Relaxed structures from a DFT study of interstitial O near the interface of amorphous Al2O3 on amorphous InGa3Zn2O8

They can include metastable forms and reference structures, such as a clean host or a free molecule. Learned potentials proposed many of the starting structures, and made any amorphous part.

A periodic cell (Al52Ga30In10O159Zn20), relaxed in r2SCAN:
271
Lattice="11 0 0 0 11 0 0 0 25.3497" pbc="T T T"
Ga 8.357 3.901 0.238
O 7.873 9.374 0.234
O 0.293 9.915 0.282
In 2.515 3.905 0.426
Zn 7.559 0.328 0.699
Zn 3.618 0.661 0.679
O 5.614 7.192 0.727
Ga 9.599 9.095 0.921
Ga 5.541 5.237 0.967
Ga 3.457 7.35 1.017
O 8.954 5.466 1.146
O 5.791 3.175 1.215
O 3.684 5.468 1.157
In 10.985 6.197 1.21
O 1.523 7.734 1.194
O 8.956 2.824 1.635
O 2.975 2.277 1.654
Zn 10.897 2.883 1.665
O 3.339 10.066 1.713
O 0.354 1.009 1.765
Zn 1.48 9.731 1.876
O 9.001 10.549 2.145
O 6.275 0.323 2.158
O 0.773 4.47 2.281
O 9.872 7.792 2.311
Ga 6.02 2.06 2.622
O 6.004 5.484 2.805
Zn 8.304 6.36 2.76
O 3.955 7.79 2.806
Ga 10.3 0.385 3.164
O 7.283 7.948 3.157
Zn 8.66 3.587 3.345
Ga 2.787 1.979 3.432
Ga 5.637 7.25 3.4
In 7.308 9.986 3.441
Ga 3.873 9.81 3.455
O 0.422 9.857 3.567
O 4.609 2.493 3.843
Zn 4.739 4.535 3.875
O 0.985 6.719 3.864
Ga 10.78 8.1 3.89
O 7.245 2.367 3.976
Ga 1.247 4.805 4.028
O 2.879 0.31 4.096
O 9.926 1.81 4.326
O 8.674 5.195 4.334
Zn 2.833 7.124 4.383
O 5.456 9.728 4.368
O 1.692 2.924 4.535
O 3.068 5.177 4.63
O 8.605 10.59 4.991
O 3.05 8.889 5.081
Zn 1.662 10.271 5.121
O 5.193 7.142 5.227
Ga 8.234 1.428 5.295
Ga 5.409 2.377 5.562
O 5.793 4.199 5.581
O 10.252 8.089 5.612
Zn 10.639 2.882 5.846
O 0.416 4.694 5.754
Ga 4.819 8.871 6.016
O 6.579 1.117 6.184
In 7.662 4.994 6.158
Zn 10.823 6.384 6.449
O 8.685 2.877 6.544
In 2.356 3.859 6.481
Zn 4.681 5.789 6.474
O 3.936 2.395 6.713
In 8.861 9.245 6.659
O 0.684 10.403 6.706
O 6.755 9.08 6.968
O 4.502 10.468 7.049
O 8.235 7.125 7.168
O 0.911 2.472 7.398
O 9.123 5.929 7.473
O 1.213 7.136 7.544
Zn 1.731 0.696 7.578
Ga 6.328 10.802 7.58
O 3.378 5.136 7.692
O 6.212 5.69 7.703
O 4.279 7.973 7.834
Ga 0.824 8.868 7.761
O 8.47 0.075 8.04
Ga 4.389 1.935 8.428
In 8.023 2.221 8.529
O 10.073 9.031 8.531
Zn 2.803 6.74 8.674
In 6.271 7.661 8.666
Ga 3.902 9.701 8.677
O 6.074 1.286 8.763
O 3.108 0.759 8.918
O 2.084 9.415 8.958
Ga 0.383 2.666 9.197
Ga 5.576 4.733 9.184
O 7.239 3.971 9.399
Zn 8.811 5.15 9.423
O 9.692 3.245 9.483
O 5.66 9.749 9.482
O 0.17 0.814 9.659
O 4.454 3.307 9.651
Ga 9.537 10.822 9.651
O 1.604 3.897 9.829
Ga 9.543 7.907 9.941
O 4.961 6.258 10.003
O 7.844 7.191 9.978
O 10.259 6.263 10.225
Zn 1.85 10.978 10.287
O 8.247 1.011 10.504
Zn 6.313 0.284 10.573
O 2.3 6.885 10.708
Ga 3.056 3.308 10.842
O 9.735 9.459 11.013
In 0.824 5.375 11.201
O 3.032 9.82 11.294
O 2.417 1.703 11.494
In 9.164 2.593 11.649
Ga 4.299 6.415 11.726
Zn 7.707 6.322 11.797
Ga 2.204 8.345 11.925
O 5.311 1.062 12.042
O 3.49 4.656 12.045
O 10.989 3.542 12.057
O 8.249 4.508 12.138
O 5.974 6.966 12.413
Zn 3.655 0.208 12.488
O 10.273 1.055 12.817
Ga 1.051 1.515 12.781
Ga 9.813 9.107 12.859
O 3.451 7.507 13.035
O 8.451 7.845 12.984
O 0.609 8.333 12.967
O 0.693 5.647 13.296
Ga 6.182 1.889 13.397
O 1.96 0.026 13.487
Ga 6.688 8.278 13.535
O 8.029 2.131 13.591
O 5.999 3.705 13.642
Al 0.156 4.062 13.827
Al 7.846 4.107 13.815
Zn 4.124 4.167 13.765
O 6.556 10.076 13.771
O 1.367 2.775 14.028
Al 0.733 7.078 14.265
O 9.714 10.028 14.447
Ga 9.451 0.952 14.579
O 9.544 4.033 14.588
O 7.506 5.622 14.782
Al 3.75 7.528 14.856
O 4.211 5.727 15.023
O 5.524 1.393 15.111
O 5.785 7.638 15.109
O 3.41 9.332 15.114
Al 2.042 10.487 15.137
O 2.097 6.839 15.303
O 10.355 7.3 15.306
Al 6.482 10.873 15.313
O 3.316 3.451 15.505
Al 5.891 5.812 15.621
Al 8.797 6.512 15.706
Al 1.513 2.522 15.806
O 8.077 0.404 15.902
O 10.57 1.917 15.882
O 0.846 4.305 15.861
Al 2.546 5.151 15.856
Al 9.989 9.008 15.95
O 2.341 0.967 16.039
O 0.718 9.672 16.037
O 8.308 8.23 16.1
Al 4.82 2.724 16.165
Al 9.869 3.591 16.373
O 5.86 4.146 16.472
O 5.783 9.829 16.525
Al 6.64 8.237 16.739
Al 4.117 9.385 16.755
O 9.053 5.211 16.921
O 8.166 2.899 16.953
O 4.101 7.667 17.015
O 6.738 6.392 17.178
Al 7.382 4.449 17.355
Al 8.051 1.237 17.472
O 2.656 5.314 17.604
O 4.397 1.971 17.663
O 2.966 10.223 17.667
O 1.637 2.591 17.762
Al 1.214 9.647 17.77
Al 2.772 1.052 17.913
Al 2.938 6.988 18.148
O 10.277 9.144 18.104
O 10.418 3.499 18.19
O 1.486 7.982 18.237
O 6.627 0.643 18.331
Al 1.283 4.356 18.347
O 9.453 0.843 18.479
Al 0.017 1.829 18.524
O 6.937 8.562 18.468
O 0.989 0.24 18.577
O 0.219 5.758 18.593
Al 9.558 5.086 18.948
Al 7.341 6.858 18.931
Al 10.843 7.465 18.957
O 7.606 4.804 19.08
O 9.088 6.894 19.084
Al 5.23 1.585 19.213
Al 9.551 10.275 19.342
Al 6.473 10.088 19.385
O 3.488 0.97 19.673
O 4.818 9.377 19.65
O 3.55 6.816 19.775
O 6.062 2.935 20.131
O 1.979 4.261 20.07
O 6.054 6.463 20.092
O 0.566 1.923 20.241
O 8.058 10.105 20.227
Al 1.085 0.177 20.472
Al 6.242 4.723 20.526
O 5.806 0.486 20.625
Al 5 7.853 20.637
O 2.201 9.766 20.591
O 9.875 4.726 20.672
O 0.278 7.525 20.679
Al 3.877 10.501 20.674
Al 3.034 5.512 20.822
O 10.538 10.348 20.771
Al 1.399 3.047 21.247
O 4.462 4.618 21.389
Al 6.665 1.839 21.484
Al 0.132 5.851 21.53
Al 1.825 8.171 21.533
O 6.345 8.606 21.613
O 1.888 6.263 21.927
O 3.685 8.208 21.889
Al 7.707 9.588 21.89
O 8.348 2.36 21.972
O 7.28 4.894 22.035
Al 8.968 4.227 22.145
O 1.104 0.43 22.272
O 2.778 2.468 22.26
O 0.487 3.986 22.391
O 4.01 10.945 22.485
Al 10.725 10.196 22.589
Al 4.222 3.414 22.669
O 9.196 9.071 22.718
O 5.716 2.479 22.847
O 9.872 6.048 22.77
O 7.202 0.114 22.853
Al 2.578 0.84 23.049
O 0.921 8.853 23.039
O 5.087 6.394 23.432
Al 8.536 1.374 23.462
Al 6.661 5.774 23.454
Al 9.329 7.488 23.548
Al 4.298 7.916 23.489
Al 5.471 10.81 23.524
O 10.036 0.488 23.879
O 9.319 3.783 23.95
Al 0.087 3.982 24.067
O 7.663 7.12 24.05
O 5.468 9.152 24.149
O 4.109 3.5 24.43
O 2.973 8.024 24.646
O 2.163 0.565 24.704
Al 5.762 2.609 24.774
O 6.692 4.585 24.838
Al 1.151 8.405 24.781
O 5.183 0.875 24.897
O 7.595 1.929 24.87
O 0.983 5.181 24.977
O 10.355 7.721 24.982
O 0.553 2.609 25.08
Al 6.657 8.202 25.075
Al 0.452 0.768 25.233

A periodic cell (Al52Ga30In10O159Zn20), relaxed in r2SCAN:
271
Lattice="11 0 0 0 11 0 0 0 25.3497" pbc="T T T"
Ga 8.353 3.902 0.236
O 7.854 9.375 0.225
O 0.274 9.909 0.287
In 2.51 3.904 0.412
Zn 7.535 0.324 0.706
Zn 3.598 0.676 0.674
O 5.618 7.191 0.764
Ga 9.573 9.099 0.925
Ga 5.534 5.231 0.964
Ga 3.408 7.334 1.011
O 5.774 3.185 1.208
O 3.673 5.466 1.152
O 8.919 5.471 1.166
In 10.945 6.193 1.217
O 1.49 7.723 1.212
O 8.977 2.833 1.624
O 2.965 2.292 1.659
Zn 10.923 2.88 1.69
O 3.286 10.095 1.715
O 0.342 0.994 1.771
Zn 1.431 9.733 1.903
O 8.973 10.557 2.135
O 6.26 0.349 2.181
O 0.751 4.496 2.326
O 9.851 7.799 2.32
Ga 6.023 2.092 2.623
O 5.989 5.49 2.807
Zn 8.283 6.385 2.79
O 3.905 7.809 2.78
O 7.253 7.985 3.121
Ga 10.258 0.398 3.173
Zn 8.691 3.657 3.305
Ga 5.606 7.277 3.309
Ga 2.798 2.007 3.438
Ga 3.843 9.851 3.44
In 7.28 10.007 3.465
O 0.369 9.858 3.602
O 4.619 2.522 3.857
O 7.256 2.453 3.948
Zn 4.751 4.561 3.912
Ga 10.685 8.119 3.938
O 0.903 6.738 3.997
O 2.857 0.339 4.105
Ga 1.254 4.804 4.068
O 9.966 1.886 4.29
O 8.676 5.226 4.348
Zn 2.782 7.146 4.336
O 5.415 9.758 4.375
O 1.734 2.944 4.563
O 3.077 5.214 4.669
O 8.656 10.697 4.914
O 2.964 8.918 5.041
O 5.146 7.207 5.145
Zn 1.621 10.349 5.133
Ga 8.258 1.524 5.235
Ga 5.416 2.4 5.575
O 5.81 4.219 5.634
O 9.978 8.044 5.613
O 0.487 4.683 5.808
Zn 10.666 2.899 5.87
Ga 4.66 8.856 5.969
O 6.609 1.124 6.125
In 7.708 4.935 6.216
Zn 4.714 5.882 6.41
Zn 10.841 6.414 6.372
O 8.707 2.893 6.517
In 2.405 3.861 6.534
O 3.975 2.413 6.744
In 9.057 9.576 6.695
O 0.574 10.343 6.686
O 4.513 10.454 6.974
O 7.025 9.146 7.131
O 0.915 2.489 7.441
O 9.319 5.665 7.39
O 1.268 7.109 7.482
Ga 6.286 10.802 7.467
O 6.261 5.959 7.607
Zn 1.516 0.636 7.742
O 3.564 5.119 7.751
O 4.244 8.021 7.781
Ga 0.835 8.813 7.786
O 8.753 0.256 8.049
O 8.686 6.676 8.296
Ga 4.406 1.923 8.463
In 8.024 2.21 8.517
O 10.124 9.061 8.538
Ga 3.861 9.766 8.644
O 6.098 1.222 8.714
Zn 2.835 6.743 8.711
In 6.252 7.795 8.761
O 3.115 0.734 8.885
Ga 5.409 4.83 8.945
O 2.053 9.489 8.925
O 7.105 4.004 9.082
Ga 0.359 2.736 9.23
O 9.64 3.238 9.55
O 5.529 9.768 9.511
O 4.454 3.318 9.648
Zn 8.696 5.045 9.551
O 0.243 0.866 9.665
Ga 9.612 10.842 9.729
O 1.577 3.976 9.84
Ga 9.439 7.879 9.822
O 4.891 6.307 9.976
O 7.666 7.767 10.263
Zn 1.898 0.016 10.354
O 8.242 0.975 10.538
Zn 6.332 0.223 10.567
O 9.918 6.264 10.613
O 2.03 6.932 10.591
Ga 3.051 3.367 10.834
O 9.886 9.456 11.006
In 0.695 5.413 11.217
O 3.017 9.791 11.306
O 2.442 1.745 11.487
In 9.171 2.54 11.702
Ga 4.518 6.347 11.788
Zn 7.954 6.396 11.798
Ga 2.205 8.277 11.877
O 5.334 1.018 12.043
O 3.561 4.676 12.043
O 10.988 3.536 12.071
O 8.194 4.446 12.092
Zn 3.696 0.153 12.501
O 6.136 6.845 12.489
O 10.315 1.04 12.827
Ga 1.089 1.529 12.782
Ga 9.891 9.114 12.834
O 3.53 7.468 12.944
O 0.675 8.338 13.019
O 8.559 7.831 13.094
O 0.686 5.647 13.319
Ga 6.196 1.854 13.398
O 2.001 0.049 13.487
O 8.043 2.095 13.609
Ga 6.778 8.245 13.56
O 6.001 3.666 13.664
Al 0.168 4.059 13.845
Zn 4.121 4.122 13.769
Al 7.835 4.099 13.799
O 6.581 10.04 13.776
O 1.391 2.784 14.033
Al 0.741 7.075 14.292
O 9.743 10.023 14.445
Ga 9.472 0.928 14.589
O 9.543 4.02 14.579
O 7.52 5.6 14.792
Al 3.783 7.509 14.784
O 4.232 5.709 15
O 5.538 1.363 15.114
O 5.791 7.624 15.102
O 3.421 9.303 15.087
Al 2.053 10.472 15.127
O 2.142 6.832 15.276
Al 6.503 10.846 15.314
O 10.385 7.284 15.365
O 3.331 3.438 15.515
Al 5.902 5.797 15.619
Al 8.81 6.503 15.708
Al 1.529 2.516 15.811
O 8.095 0.378 15.914
O 10.582 1.911 15.883
O 0.861 4.303 15.862
Al 2.57 5.147 15.852
Al 9.995 9 15.949
O 2.348 0.953 16.037
O 0.732 9.663 16.036
O 8.307 8.22 16.095
Al 4.84 2.704 16.163
Al 9.867 3.578 16.371
O 5.866 4.133 16.478
O 5.788 9.814 16.525
Al 6.634 8.219 16.743
Al 4.123 9.358 16.733
O 9.059 5.197 16.925
O 8.17 2.884 16.956
O 4.139 7.653 17.043
O 6.747 6.378 17.18
Al 7.388 4.438 17.356
Al 8.059 1.223 17.475
O 2.666 5.311 17.602
O 4.406 1.956 17.66
O 2.981 10.205 17.653
O 1.648 2.581 17.761
Al 1.226 9.636 17.765
Al 2.782 1.035 17.907
O 10.284 9.134 18.104
O 10.425 3.487 18.188
Al 2.956 6.983 18.152
O 1.497 7.97 18.234
O 6.633 0.633 18.336
Al 1.291 4.348 18.339
O 9.46 0.829 18.482
Al 0.026 1.817 18.519
O 6.944 8.552 18.468
O 1.002 0.228 18.574
O 0.225 5.747 18.596
Al 9.564 5.075 18.945
Al 7.347 6.847 18.93
Al 10.85 7.455 18.949
O 7.608 4.793 19.082
O 9.094 6.882 19.082
Al 5.233 1.575 19.212
Al 9.549 10.258 19.343
Al 6.475 10.079 19.377
O 3.494 0.957 19.669
O 4.828 9.367 19.669
O 3.55 6.808 19.786
O 6.056 2.93 20.134
O 1.98 4.252 20.07
O 6.058 6.457 20.093
O 0.568 1.911 20.238
O 8.054 10.088 20.233
Al 1.085 0.166 20.47
Al 6.243 4.717 20.523
O 5.809 0.481 20.629
Al 5.001 7.842 20.648
O 2.205 9.758 20.597
O 9.875 4.716 20.673
O 0.28 7.52 20.675
Al 3.881 10.495 20.677
Al 3.029 5.504 20.826
O 10.538 10.336 20.769
Al 1.393 3.04 21.246
O 4.462 4.619 21.398
Al 6.659 1.837 21.485
Al 0.125 5.849 21.528
Al 1.822 8.163 21.535
O 6.34 8.583 21.644
O 1.881 6.253 21.932
O 3.679 8.194 21.899
Al 7.698 9.578 21.897
O 8.34 2.352 21.98
O 7.275 4.89 22.036
Al 8.964 4.224 22.147
O 1.097 0.421 22.271
O 2.773 2.458 22.255
O 0.485 3.975 22.398
O 4.006 10.938 22.49
Al 10.719 10.19 22.588
Al 4.216 3.404 22.664
O 9.19 9.068 22.721
O 5.71 2.472 22.849
O 9.865 6.048 22.766
O 7.193 0.101 22.865
Al 2.569 0.832 23.047
O 0.909 8.844 23.043
Al 8.524 1.361 23.468
Al 6.652 5.77 23.453
O 5.077 6.391 23.476
Al 9.317 7.484 23.548
Al 4.282 7.911 23.501
Al 5.463 10.8 23.534
O 10.031 0.486 23.881
O 9.314 3.788 23.953
Al 0.08 3.974 24.073
O 7.653 7.114 24.055
O 5.444 9.145 24.171
O 4.1 3.494 24.425
O 2.148 0.564 24.703
O 2.946 8.016 24.652
Al 5.758 2.607 24.771
O 6.686 4.578 24.834
Al 1.124 8.402 24.789
O 5.176 0.872 24.905
O 7.586 1.926 24.875
O 0.962 5.177 24.995
O 10.334 7.715 24.989
O 0.552 2.608 25.093
Al 6.643 8.192 25.082
Al 0.438 0.764 25.238

A periodic cell (Al52Ga30In10O159Zn20), relaxed in r2SCAN:
271
Lattice="11 0 0 0 11 0 0 0 25.3497" pbc="T T T"
Ga 8.362 3.851 0.185
O 7.853 9.364 0.236
O 0.299 9.884 0.274
In 2.529 3.883 0.433
Zn 7.532 0.322 0.693
Zn 3.627 0.617 0.678
O 5.604 7.181 0.722
Ga 9.591 9.083 0.9
Ga 5.557 5.232 0.988
Ga 3.47 7.324 1.028
O 8.959 5.412 1.102
O 5.804 3.181 1.209
O 3.697 5.444 1.167
In 10.979 6.171 1.206
O 1.526 7.698 1.207
O 9.014 2.744 1.537
Zn 10.951 2.842 1.625
O 0.389 0.966 1.745
O 3.015 2.243 1.661
O 3.335 10.028 1.731
Zn 1.469 9.678 1.884
O 8.993 10.535 2.123
O 6.27 0.328 2.201
O 0.801 4.436 2.256
O 9.857 7.779 2.286
Ga 6.037 2.083 2.622
Zn 8.276 6.347 2.676
O 6.018 5.504 2.835
O 3.95 7.748 2.844
Ga 10.305 0.362 3.129
Zn 8.767 3.56 3.211
O 7.287 7.919 3.179
Ga 2.844 1.943 3.438
In 7.297 9.953 3.435
Ga 5.636 7.262 3.502
Ga 3.881 9.757 3.464
O 0.405 9.825 3.583
O 7.294 2.447 3.929
O 4.649 2.531 3.864
Zn 4.769 4.571 3.923
O 0.907 6.69 3.896
Ga 10.696 8.074 3.91
Ga 1.242 4.752 4.006
O 2.948 0.275 4.133
O 8.822 5.167 4.163
O 9.974 1.822 4.264
Zn 2.76 7.067 4.362
O 5.451 9.557 4.402
O 1.724 2.857 4.528
O 3.058 5.141 4.588
O 8.637 10.631 4.911
O 2.969 8.827 5.096
Zn 1.649 10.296 5.113
Ga 8.272 1.458 5.201
O 5.167 7.058 5.326
Ga 5.473 2.422 5.563
O 5.941 4.225 5.646
O 10.051 8.047 5.602
O 0.472 4.64 5.724
Zn 10.691 2.837 5.835
O 6.581 1.038 6.016
In 7.95 4.868 6.022
Ga 4.624 8.712 6.052
In 2.396 3.834 6.442
Zn 10.839 6.354 6.424
O 8.7 2.801 6.502
Zn 4.885 5.651 6.646
O 4.018 2.406 6.713
In 9.066 9.529 6.677
O 0.627 10.341 6.689
O 4.522 10.315 7.036
O 9.281 5.733 7.281
O 7.072 9.094 7.282
O 0.939 2.468 7.406
O 1.303 7.131 7.422
Ga 6.3 10.76 7.358
O 6.601 6.027 7.595
Zn 1.564 0.642 7.719
O 3.415 5.104 7.661
Ga 0.858 8.817 7.769
O 4.3 7.927 7.948
O 8.83 0.265 7.972
Ga 4.419 1.906 8.422
O 6.992 4.822 8.378
In 8.03 2.182 8.532
O 10.117 8.999 8.525
O 6.105 1.147 8.627
Zn 2.811 6.671 8.618
Ga 3.886 9.719 8.759
O 3.149 0.697 8.886
In 6.225 7.768 8.953
O 2.056 9.435 8.979
Zn 9.093 5.273 9.093
Ga 0.355 2.749 9.182
O 9.644 3.33 9.373
O 0.258 0.878 9.623
O 4.44 3.211 9.703
O 5.52 9.682 9.714
Ga 9.648 10.846 9.658
O 1.625 3.932 9.805
Ga 5.886 4.39 9.875
O 7.963 7.204 9.957
Ga 9.642 7.943 9.986
O 5.164 6.047 10.097
O 10.435 6.327 10.132
Zn 1.883 0.032 10.348
O 7.152 3.166 10.268
O 8.304 0.844 10.514
Zn 6.347 0.295 10.575
O 2.452 6.904 10.699
Ga 3.029 3.285 10.853
O 9.927 9.481 11.021
In 0.909 5.404 11.187
O 3.012 9.846 11.341
O 2.366 1.721 11.536
In 8.936 2.7 11.533
Ga 4.288 6.447 11.716
Zn 7.742 6.437 11.814
O 10.889 3.537 11.897
O 5.274 1.092 12.021
O 3.447 4.665 12.034
Ga 2.217 8.361 11.961
O 8.344 4.7 12.24
O 5.965 7.124 12.332
Zn 3.651 0.225 12.542
O 10.21 1.124 12.829
Ga 0.99 1.544 12.819
Ga 9.849 9.173 12.874
O 8.438 7.97 12.96
O 0.622 8.319 12.982
O 3.436 7.492 13.065
Ga 6.14 1.972 13.349
O 0.627 5.631 13.268
O 1.921 0.072 13.508
Ga 6.664 8.366 13.529
O 7.979 2.23 13.553
O 5.966 3.8 13.558
Al 10.97 4.047 13.608
Zn 4.089 4.221 13.771
Al 7.824 4.174 13.832
O 6.515 10.155 13.758
O 1.226 2.882 14.043
Al 0.701 7.05 14.265
O 9.734 10.068 14.47
Ga 9.43 0.996 14.577
O 9.534 4.064 14.62
O 7.489 5.668 14.805
Al 3.723 7.543 14.886
O 4.206 5.756 15.045
O 5.494 1.466 15.075
O 5.779 7.68 15.099
O 3.383 9.358 15.099
Al 2.013 10.513 15.154
O 2.067 6.815 15.297
O 10.332 7.31 15.305
Al 6.448 10.947 15.298
O 3.281 3.475 15.48
Al 5.88 5.855 15.638
Al 8.775 6.54 15.742
Al 1.44 2.547 15.826
O 8.05 0.461 15.875
O 10.547 1.935 15.899
Al 2.542 5.159 15.896
O 2.312 1.006 16.027
Al 9.989 9.024 15.963
O 8.303 8.267 16.105
O 0.714 9.677 16.055
Al 4.787 2.761 16.162
O 0.865 4.306 16.151
Al 9.876 3.617 16.402
O 5.848 4.172 16.459
O 5.767 9.876 16.503
Al 6.633 8.285 16.731
Al 4.105 9.425 16.736
O 9.033 5.228 16.938
O 8.15 2.917 16.954
O 4.076 7.705 16.99
O 6.725 6.431 17.182
Al 7.366 4.457 17.36
Al 8.044 1.257 17.47
O 2.712 5.344 17.633
O 4.382 1.991 17.654
O 2.95 10.252 17.651
O 1.615 2.556 17.811
Al 1.205 9.654 17.787
Al 2.754 1.074 17.921
O 10.265 9.141 18.102
O 10.373 3.492 18.227
Al 1.247 4.376 18.23
Al 2.947 7.018 18.16
O 6.616 0.657 18.322
O 1.486 7.993 18.251
O 9.438 0.84 18.479
O 6.924 8.594 18.459
O 0.962 0.227 18.606
Al 0.002 1.836 18.562
O 0.193 5.773 18.568
Al 7.327 6.886 18.931
Al 9.544 5.093 18.956
Al 10.833 7.466 18.963
O 7.583 4.819 19.081
O 9.07 6.907 19.099
Al 5.22 1.596 19.203
Al 9.543 10.274 19.344
Al 6.464 10.11 19.39
O 3.491 0.973 19.667
O 4.813 9.386 19.656
O 3.552 6.845 19.787
O 1.953 4.279 20.025
O 6.051 2.945 20.12
O 6.048 6.481 20.097
O 8.05 10.104 20.23
O 0.542 1.908 20.278
Al 1.064 0.166 20.492
Al 6.231 4.735 20.517
O 5.81 0.497 20.618
O 2.194 9.765 20.592
O 9.868 4.726 20.673
O 0.273 7.514 20.683
Al 4.991 7.865 20.652
Al 3.866 10.506 20.673
Al 3.02 5.507 20.788
O 10.521 10.331 20.783
Al 1.408 3.067 21.21
O 4.448 4.617 21.372
Al 6.656 1.853 21.469
Al 0.14 5.835 21.534
Al 1.825 8.161 21.531
O 6.335 8.613 21.628
O 1.899 6.263 21.918
O 3.679 8.226 21.901
Al 7.707 9.582 21.893
O 8.338 2.35 21.956
O 7.271 4.889 22.029
Al 8.958 4.221 22.133
O 2.769 2.459 22.238
O 1.097 0.398 22.293
O 0.521 4.006 22.375
O 4.014 10.953 22.479
Al 10.719 10.169 22.598
Al 4.209 3.41 22.652
O 9.19 9.051 22.724
O 5.705 2.476 22.837
O 9.87 6.027 22.775
O 7.205 0.1 22.861
Al 2.575 0.836 23.043
O 0.915 8.825 23.042
Al 8.537 1.367 23.45
Al 6.651 5.765 23.448
O 5.08 6.389 23.424
Al 9.324 7.466 23.546
Al 4.286 7.907 23.494
Al 5.474 10.801 23.518
O 10.029 0.468 23.885
O 9.342 3.734 23.913
Al 0.109 3.961 24.047
O 7.655 7.109 24.05
O 5.45 9.146 24.157
O 4.099 3.479 24.419
O 2.183 0.53 24.701
O 2.97 8 24.66
Al 5.754 2.606 24.76
O 6.689 4.572 24.825
Al 1.151 8.374 24.781
O 5.201 0.859 24.907
O 7.581 1.928 24.85
O 0.594 2.579 25.047
O 0.987 5.157 24.979
O 10.35 7.697 24.981
Al 6.643 8.191 25.066
Al 0.468 0.733 25.213
